Crystal & Case & Functional & Remark & Result \\
\hline
an adlayer of acac on Ru/Si-terminated CsCl-type RuSi(110) & 1.7 nm² cell, acac: acetylacetonate & RPBE//rev-vdW-DF2 & not checked against measurements; the surface itself rearranges; a forced packing, past saturation & coverage-dependent average formation energy per adsorbate, θ = 4.7 nm⁻², relative to CH₄, H₂O and H₂ in the gas phase 8.16 eV \\
CHC-covered Mo(111) & 1.2 nm² surface supercell & r2SCAN+rVV10//rev-vdW-DF2 & the surface itself rearranges & average formation energy per adsorbate at a coverage of 13.3 nm⁻², relative to gas-phase CH₄ and H₂ 3.19 eV \\
TiSi(210) slab (bulk axes b < c < a) with a layer of Br adatoms on its Si-terminated surface & 0.97 nm² surface supercell & optB88-vdW//rev-vdW-DF2 & not checked against measurements & adlayer formation energy per adsorbate at 1.0/nm², with gas-phase Br₂ as the reference state -2.06 eV; adlayer formation energy per adsorbate at 2.1/nm², with gas-phase Br₂ as the reference state -2.06 eV; adlayer formation energy per adsorbate at 4.1/nm², with gas-phase Br₂ as the reference state -2.03 eV; adlayer formation energy per adsorbate at 6.2/nm², with gas-phase Br₂ as the reference state -1.90 eV; adlayer formation energy per adsorbate at 7.2/nm², with gas-phase Br₂ as the reference state -1.84 eV; adlayer formation energy per adsorbate at 8.2/nm², with gas-phase Br₂ as the reference state -1.69 eV \\
OH overlayer on tetragonal WSi₂(112) with Si termination & 1.24 nm² surface supercell & r2SCAN+rVV10//rev-vdW-DF2 & not checked against measurements & average formation energy per adsorbate at a coverage of 0.8 nm⁻², relative to gas-phase H₂O and H₂ -1.54 eV; average formation energy per adsorbate at a coverage of 2.4 nm⁻², relative to gas-phase H₂O and H₂ -1.50 eV; average formation energy per adsorbate at a coverage of 4.8 nm⁻², relative to gas-phase H₂O and H₂ -1.46 eV \\
layer of surface-bound H atoms on (021)-oriented ZrSi₂ with silicon termination (unit cell with c < a < b) & 0.92 nm² surface supercell & optB88-vdW//rev-vdW-DF2 & not checked against measurements; at best metastable in rev-vdW-DF2 & adlayer formation energy per adsorbate at 21.8/nm², with gas-phase H₂ as the reference state -0.08 eV \\
Cl overlayer of adatoms on Al-terminated Al₃Ta(110) & 1.4 nm² surface supercell & RPBE//rev-vdW-DF2 & not checked against measurements; lies above a mixture of thinner and denser layers in rev-vdW-DF2 & adlayer formation energy per adsorbate at 5.7/nm², with gas-phase Cl₂ as the reference state -1.97 eV \\
N(CH₃)₂ adlayer on the Si-terminated Mo₃Si (110) facet & 1.35 nm² surface supercell & rev-vdW-DF2 & not checked against measurements & coverage-dependent average formation energy per adsorbate, θ = 5.2 nm⁻², relative to CH₄, NH₃ and H₂ in the gas phase 1.38 eV; coverage-dependent average formation energy per adsorbate, θ = 5.9 nm⁻², relative to CH₄, NH₃ and H₂ in the gas phase 1.59 eV \\
an adlayer of CN on Cu(111) & 0.9 nm² cell & r2SCAN+rVV10//rev-vdW-DF2 & - & coverage-dependent average formation energy per adsorbate, θ = 1.1 nm⁻², relative to CH₄, NH₃ and H₂ in the gas phase 2.87 eV; coverage-dependent average formation energy per adsorbate, θ = 4.4 nm⁻², relative to CH₄, NH₃ and H₂ in the gas phase 2.96 eV; coverage-dependent average formation energy per adsorbate, θ = 5.5 nm⁻², relative to CH₄, NH₃ and H₂ in the gas phase 2.96 eV; coverage-dependent average formation energy per adsorbate, θ = 8.9 nm⁻², relative to CH₄, NH₃ and H₂ in the gas phase 3.19 eV; coverage-dependent average formation energy per adsorbate, θ = 10.0 nm⁻², relative to CH₄, NH₃ and H₂ in the gas phase 3.37 eV \\
an adlayer of IrCp on Ir(211) & 1.82 nm² cell & rev-vdW-DF2 & not checked against measurements; lies above a mixture of thinner and denser layers in rev-vdW-DF2 & adsorbate formation energy averaged over the layer, 3.8 nm⁻², with chemical potentials set by Ir(s), CH₄(g) and H₂(g) 4.91 eV \\
an adlayer of atomic O on Si/Ti-terminated C54-TiSi2(131) (axes a < b < c) & 1.11 nm² cell & RPBE//rev-vdW-DF2 & not checked against measurements; the surface itself rearranges & adlayer formation energy per adsorbate at 8.1/nm², with gas-phase O₂ as the reference state -3.52 eV; adlayer formation energy per adsorbate at 10.9/nm², with gas-phase O₂ as the reference state -3.41 eV \\
an adlayer of CuCp on Al-terminated θ-CuAl2(001) & 1.46 nm² cell & r2SCAN+rVV10//rev-vdW-DF2 & not checked against measurements & adsorbate formation energy averaged over the layer, 0.7 nm⁻², with chemical potentials set by Cu(s), CH₄(g) and H₂(g) 6.17 eV; adsorbate formation energy averaged over the layer, 1.4 nm⁻², with chemical potentials set by Cu(s), CH₄(g) and H₂(g) 6.15 eV; adsorbate formation energy averaged over the layer, 2.1 nm⁻², with chemical potentials set by Cu(s), CH₄(g) and H₂(g) 6.12 eV; adsorbate formation energy averaged over the layer, 2.7 nm⁻², with chemical potentials set by Cu(s), CH₄(g) and H₂(g) 6.11 eV; adsorbate formation energy averaged over the layer, 3.4 nm⁻², with chemical potentials set by Cu(s), CH₄(g) and H₂(g) 6.18 eV; adsorbate formation energy averaged over the layer, 4.1 nm⁻², with chemical potentials set by Cu(s), CH₄(g) and H₂(g) 6.27 eV \\
atomic phosphorus on the Si-terminated (011) face of PtSi (axes b < a < c) & 1.58 nm² surface supercell & rev-vdW-DF2 & not checked against measurements; the surface itself rearranges & average formation energy per adsorbate at a coverage of 12.7 nm⁻², relative to gas-phase PH₃ and H₂ -0.41 eV; average formation energy per adsorbate at a coverage of 15.2 nm⁻², relative to gas-phase PH₃ and H₂ -0.30 eV \\